Ba3Mg2Cu2Sb4 (P-3m1)
functional: r2SCAN+rVV10
average phonon frequency of the Ba atoms: 83 cm⁻¹
average phonon frequency of the Mg atoms: 220 cm⁻¹
average phonon frequency of the Cu atoms: 110 cm⁻¹
average phonon frequency of the Sb atoms: 107 cm⁻¹

Cr23C6 (Fm-3m)
functional: r2SCAN meta-GGA
average phonon frequency of the Cr atoms: 246 cm⁻¹
average phonon frequency of the C atoms: 517 cm⁻¹

Fe<sub>3</sub>Sc<sub>2</sub>Si (P6<sub>3</sub>/mmc)
functional: r2SCAN meta-GGA
phonon band center: 224 cm⁻¹
equivalent Debye temperature for the first phonon frequency moment: 430 K
width of the widest forbidden frequency range between phonon bands: 48 cm⁻¹
zero-point vibrational energy (ZPVE): 41.7 meV/atom
specific heat c<sub>v</sub> at 298 K: 0.474 J g⁻¹ K⁻¹

Cl<sub>6</sub>LiNpRb (P-31c)
functional: r2SCAN+rVV10
average phonon frequency of the Rb atoms: 70 cm⁻¹
average phonon frequency of the Li atoms: 231 cm⁻¹
average phonon frequency of the Np atoms: 100 cm⁻¹
average phonon frequency of the Cl atoms: 148 cm⁻¹

B<sub>6</sub>CrO<sub>18</sub>Sr<sub>6</sub>Y (R-3)
functional: r2SCAN+U
average phonon frequency of the Sr atoms: 137 cm⁻¹
average phonon frequency of the Y atoms: 186 cm⁻¹
average phonon frequency of the Cr atoms: 321 cm⁻¹
average phonon frequency of the B atoms: 900 cm⁻¹
average phonon frequency of the O atoms: 473 cm⁻¹

BiF<sub>6</sub>Li (R-3)
functional: r2SCAN meta-GGA
average phonon frequency of the Li atoms: 321 cm⁻¹
average phonon frequency of the Bi atoms: 153 cm⁻¹
average phonon frequency of the F atoms: 289 cm⁻¹

ZrSe (Pnma)
functional: r2SCAN meta-GGA
average phonon frequency of the Zr atoms: 165 cm⁻¹
average phonon frequency of the Se atoms: 169 cm⁻¹

BaCaVO(PO4)2 (P21/c)
functional: r2SCAN+U
average phonon frequency of the Ba atoms: 88 cm⁻¹
average phonon frequency of the Ca atoms: 215 cm⁻¹
average phonon frequency of the V atoms: 350 cm⁻¹
average phonon frequency of the P atoms: 637 cm⁻¹
average phonon frequency of the O atoms: 493 cm⁻¹

Al2BiP (I-42d)
functional: r2SCAN+rVV10
average phonon frequency of the Al atoms: 284 cm⁻¹
average phonon frequency of the Bi atoms: 87 cm⁻¹
average phonon frequency of the P atoms: 286 cm⁻¹

MgVO3 (Pnma)
functional: r2SCAN+U
average phonon frequency of the Mg atoms: 273 cm⁻¹
average phonon frequency of the V atoms: 308 cm⁻¹
average phonon frequency of the O atoms: 441 cm⁻¹

BaF<sub>6</sub>MnSn (P3)
functional: r2SCAN+U
average phonon frequency of the Ba atoms: 99 cm⁻¹
average phonon frequency of the Mn atoms: 193 cm⁻¹
average phonon frequency of the Sn atoms: 113 cm⁻¹
average phonon frequency of the F atoms: 231 cm⁻¹

AsLiMnO<sub>5</sub> (P-1)
functional: r2SCAN+U
average phonon frequency of the Li atoms: 314 cm⁻¹
average phonon frequency of the Mn atoms: 339 cm⁻¹
average phonon frequency of the As atoms: 327 cm⁻¹
average phonon frequency of the O atoms: 480 cm⁻¹